First-principles data

Compound  System  Method  Remark  Quadrupole coupling C_Q of ¹¹⁵In [MHz]
amorphous InGaZnO4 (cooled at 270 K/ps)  In atom (bonded to 5 O at 2.04 to 2.25 Å), defect-free, quenched sample 1  r2SCAN with semicore states  such values missed their lab check, which had only other elements; a learned potential made the glass  -247